Mo at the (10-11)[1-210] symmetric tilt grain boundary in hcp Ru, substituting for Ru, 1.52 solute atoms per nm² / LAK + Landauer transport (remark: the same calculation in r2SCAN missed its lab check on pure metals' clean boundaries; may not be converged) / solute contribution to the specific grain boundary resistance 0.034 fΩ m² / RA product 0.322 fΩ m² / electron reflection coefficient R (mean) 34.4 % / Landauer conductance divided by cross-sectional area 1.068 ×10¹⁵ S/m²